[LDA] cubic ordered Nb0.5Ta0.5 [Pm-3m]: formation energy = 0.00 eV/atom
[PBEsol] SrZn5 [P6/mmm]: formation energy = -0.21 eV/atom
[TPSS] orthorhombic TaW2Mo [Pmmm] (remark: doubtful: it includes the strain energy of another functional's geometry): formation energy = -0.10 eV/atom
[r²SCAN] hexagonal NaSrAs [P-62m] (remark: doubtful: it includes the strain energy of another functional's geometry): formation energy = -1.07 eV/atom
[r2SCAN+SOC] orthorhombic TaVN2 [Pmm2]: formation energy = -1.29 eV/atom
[r²SCAN] NaCl-type barium oxide: formation energy = -2.81 eV/atom [measured: formation enthalpy = -553.5 kJ/mol (NaCl type, 298 K)]
[r²SCAN] cubic RuPtAgTa [F-43m]: formation energy = -0.18 eV/atom
[LDA] orthorhombic HfScCo4Si4 [Cmmm]: formation energy = -0.87 eV/atom